Within DD-PBE0 on HSE06 geometries, Ir on the Ga site (Ir_Ga) in zinc-blende GaAs in #216 (charge 0, spin 1, about Cs symmetry, nucleus: As with 1 Ir at 2.41 Å and 3 Ga at 2.46 to 2.47 Å, 2.41 Å from the atom with the most spin) (remark: the ground state is unsure; the isotropic part lacks core polarization) is found to have an isotropic ⁷⁵As hyperfine coupling a of 98.8 MHz and an axial ⁷⁵As hyperfine coupling b (A∥ = a + 2b) of 17.6 MHz.